Simulation summary

crystal	space group	functional	remark	result
InGaSe3 (indium gallium selenide)	P21/m	r2SCAN+rVV10	-	effective mass of holes in the b direction 0.27 m₀; hole effective mass at 5° from [10−1] 4.9 m₀; hole effective mass at 27° from [101] 12 m₀
ordered Ba0.8Ca0.2F2	I4/m	DFT (r2SCAN)	-	pressure coefficient of the band gap dE_g/dP 60.4 meV/GPa; theoretical hydrostatic deformation potential of the gap (dE_g/dlnV) -3.92 eV; theoretical hydrostatic deformation potential of the lowest direct gap (dE/d ln V) -4.26 eV; B 64.9 GPa
Ni2Ga2Ge (nickel gallium germanide)	P-3m1	DFT (r2SCAN)	-	mean atoms-in-molecules (AIM) basin volume for Ni 12.3 Å³; mean atoms-in-molecules (AIM) basin volume for Ga 14.2 Å³; mean atoms-in-molecules (AIM) basin volume for Ge 15.3 Å³
IrRhMn2Ti2Si2	P-4m2	DFT (r2SCAN)	-	Pugh's ductility index (B/G) 1.84; longitudinal acoustic velocity 6.85 km/s; speed of sound (transverse waves) 3.85 km/s; mean sound velocity v_m 4.28 km/s; Debye temperature 547 K; κ_min 1.5 W/(m·K)
Au3Ge2Bi2	C2/m	r2SCAN+rVV10	-	6s orbital population per Bi atom (occupied states) 1.9; occupied Bi 6s band center relative to the Fermi level -11.12 eV; 6p orbital population per Bi atom (occupied states) 3.1; occupied Bi 6p band center relative to the Fermi level -3.10 eV
MnCu7Al4 intermetallic	P-1	DFT (r2SCAN)	-	3d orbital population per Mn atom (occupied states) 5.7; occupied Mn 3d band center relative to the Fermi level -3.05 eV; 3d orbital population per Cu atom (occupied states) 9.7; occupied Cu 3d band center relative to the Fermi level -3.72 eV; 3p orbital population per Al atom (occupied states) 2.7; occupied Al 3p band center relative to the Fermi level -4.27 eV
Ca5Al2Si2N8	Pbcn	DFT (r2SCAN)	-	modulus of rigidity (G) 82.3 GPa; elastic modulus 206 GPa; Poisson's ratio 0.25; density ρ 3.21 g/cm3; B 137 GPa; universal anisotropy index A^U 0.14
Sr2Pt4AgGe3	P-4m2	DFT (r2SCAN)	-	first-neighbor distance r(Pt–Ge) 2.44 Å; first-neighbor distance r(Pt–Ag) 2.66 Å; first-neighbor distance r(Sr–Pt) 3.30 Å
Mn2ZnGe (manganese zinc germanide)	P4/mmm	DFT (r2SCAN)	-	fractional change in magnetic moment per fractional change in volume 0.74; B 95.6 GPa
Tl3YAc2S6	C2/m	r2SCAN+rVV10 shifted to the HSE06 gap	-	refractive index n_a at 589 nm 2.66; index of refraction along b at a wavelength of 589 nm 2.66; RI (λ = 589 nm, ⊥ ab plane) 2.70
C2H4O6P2Sn2	P21/c	r2SCAN + spin-orbit coupling	-	hole-band spin splitting 0.00 meV; coefficient α of the SOC-induced valence-band spin splitting 0.00 eV Å; conduction-band spin splitting 0.00 meV; CB spin-splitting coefficient α 0.00 eV Å
Sr3Sn2 intermetallic	P43212	DFT (r2SCAN)	-	pressure coefficient of the band gap dE_g/dP 33.4 meV/GPa; theoretical hydrostatic deformation potential of the gap (dE_g/dlnV) -1.07 eV; theoretical hydrostatic deformation potential of the lowest direct gap (dE/d ln V) -1.82 eV; B 32.0 GPa
La3Rh2Si3 (lanthanum rhodium silicide)	Cmcm	DFT (r2SCAN)	-	mean atoms-in-molecules (AIM) basin volume for La 23.3 Å³; mean atoms-in-molecules (AIM) basin volume for Rh 21.9 Å³; mean atoms-in-molecules (AIM) basin volume for Si 21.8 Å³
SiI3	R-3	r2SCAN+rVV10 shifted to the HSE06 gap	-	refractive index n (λ → ∞) 2.09; ε_∞ 4.38; real part of the complex refractive index at 589 nm 2.18; birefringence Δn at long wavelengths 0.193; birefringence value (Δn) at λ = 589 nm 0.215; V-number 17
ordered Hg0.5Zn0.5Te	P-4m2	r2SCAN+rVV10	-	5p orbital population per Te atom (occupied states) 4.9; occupied Te 5p band centre relative to the VBM -2.56 eV
scheelite-type VGdO4	-	DFT (r2SCAN)	-	2p orbital population per O atom (occupied states) 4.8; occupied O 2p band centre relative to the VBM -2.19 eV
HfNb2As (hafnium niobium arsenide)	Cmcm	DFT (r2SCAN)	-	zz component of the Hf electric-field-gradient tensor in its principal axis system 11.9 ×10²¹ V/m²; EFG asymmetry (Hf) 0.65; magnitude of the Hf quadrupole coupling constant 972 MHz; highest zero-field quadrupole resonance frequency of the Hf nuclei 199 MHz; zz component of the Nb electric-field-gradient tensor in its principal axis system -5.55 ×10²¹ V/m²; EFG asymmetry (Nb) 0.47
AlSr3O4F	I4/mcm	DFT (r2SCAN)	-	Pugh's ductility index (B/G) 1.64; longitudinal acoustic velocity 6.12 km/s; speed of sound (transverse waves) 3.55 km/s; mean sound velocity v_m 3.94 km/s; Debye temperature 485 K; κ_min 1.3 W/(m·K)
LiBS2O8	Pc	DFT (r2SCAN)	-	mean atoms-in-molecules (AIM) basin volume for Li 3.3 Å³; mean atoms-in-molecules (AIM) basin volume for B 1.1 Å³; mean atoms-in-molecules (AIM) basin volume for S 3.5 Å³; mean atoms-in-molecules (AIM) basin volume for O 16.4 Å³
K3NpP2O8	P21/m	r2SCAN shifted to the HSE06 gap	-	refractive index n (λ → ∞) 1.65; ε_∞ 2.72; real part of the complex refractive index at 589 nm 1.66; birefringence Δn at long wavelengths 0.014; birefringence value (Δn) at λ = 589 nm 0.017; V-number 63
C10H8AgN2O10V4	P-1	r2SCAN+rVV10	-	J_s 0.030 T; electron spin polarisation at ε_F 100 %
RbKTcCl6	P-31c	r2SCAN+rVV10	-	net spin moment 0.0 μB/atom
Zn2Ir2Co2TiHf	P-4m2	DFT (r2SCAN)	-	net spin moment 0.0 μB/atom
Rh2PtZn4	I4/mmm	DFT (r2SCAN)	metallic, and in good metals electrons carry most of the heat	Pugh's ductility index (B/G) 2.21; longitudinal acoustic velocity 4.99 km/s; speed of sound (transverse waves) 2.65 km/s; mean sound velocity v_m 2.96 km/s; Debye temperature 358 K; κ_min 0.95 W/(m·K)
GdSeCl	Pmmn	r2SCAN+rVV10	-	effective mass of holes in the b direction 0.40 m₀; a-axis hole effective mass 0.78 m₀; effective mass of holes in the c direction 35 m₀
CsKPuBr6 (cesium potassium plutonium bromide)	P-31c	r2SCAN+rVV10	-	first-neighbor distance r(Pu–Br) 2.76 Å; first-neighbor distance r(K–Br) 3.27 Å; first-neighbor distance r(Cs–Br) 3.54 Å
SrPt3Si (strontium platinum silicide)	C2/m	DFT (r2SCAN)	-	theoretical bandgap energy 0.0 eV
Sc12Ni6Sn intermetallic	Im-3	DFT (r2SCAN)	-	E_f -0.4 eV atom⁻¹
Cs2NaScSb2 (cesium sodium scandium antimonide)	Ibam	r2SCAN+rVV10	-	compression modulus 20 GPa
MgMnGaO4 (magnesium manganese gallium oxide)	P4122	r2SCAN+U	-	largest spin magnetic moment in an atom-centered sphere 3.37 μB; total energy of the lowest non-AM ordering minus that of the lowest AM ordering -2.0 meV per magnetic atom
Tl3ThCl7 (thallium thorium chloride)	Cm	r2SCAN+rVV10	-	E_f -1.8 eV atom⁻¹
Sc4In2O (scandium indium oxide)	I4/mmm	DFT (r2SCAN)	-	modulus of rigidity (G) 43.5 GPa; elastic modulus 111 GPa; Poisson's ratio 0.28; density ρ 4.93 g/cm3; B 83.1 GPa; universal anisotropy index A^U 1.2